First-principles data

ZnO (space group R3m), (11-20) surface, 6.4 Å film | HISS | calculated band-gap energy 3.9 eV; vs measured: bulk ZnO (wurtzite, P63mc): band gap 3.37 eV (bulk)
Cu2 Ir3 (space group R$\bar{3}$m), (10$\bar{1}$1) face, 4.6 Å thick film | DFT (PBEsol) (remark: doubtful: the cells may differ in a second way, such as a distortion that only some of them made, so their differences needn't come from the stated change) | density of states N(E) averaged over approximately E$_F$ ± 0.2 eV 1.351 states/eV per atom
La2 Ni3 P4 (space group P$\bar{4}$m2), Co$_\text{Ni}$ center (site 3 of 3), on 1 of 12 sublattice sites | mBEEF (remark: doubtful: it includes the strain energy of another functional's geometry) | substitution energy E$_{sub}$ 0.6 eV
Cd3 Se1 Te5 Zn3 (space group P1), In$_\text{Cd}$ center (site 2 of 3), on 1 of 6 sublattice sites | HSE06 hybrid DFT (remark: doubtful: it includes the strain energy of another functional's geometry) | substitution energy E$_{sub}$ 1.3 eV
K2S2O5 (space group P21/m), neutral S vacancy (next to 2 O), 36-atom cell, from the pure elements | r2SCAN meta-GGA | E$_{form}$ 3.3 eV
B2 Co1 Ni1 (space group C2/m) | HSE06 hybrid DFT | mean atomic volume 8 A^3/atom
Co1 Pd2 (space group I4/mmm), (001) face, 16.6 Å thick film | HSE06 hybrid DFT | net magnetic moment μ 0.9 Bohr magnetons per atom
CoPt2Ni3 (space group P3m1) | DFT (PBEsol) | density of states N(E) averaged over approximately E$_F$ ± 0.2 eV 1.357 states/eV per atom | spin polarization ratio near the Fermi energy -71.45 % | polycrystalline shear modulus in the Voigt-Reuss-Hill approximation 110.5 GPa | VRH-averaged elastic modulus E 288.0 GPa | C11 431.1 GPa | C12 173.3 GPa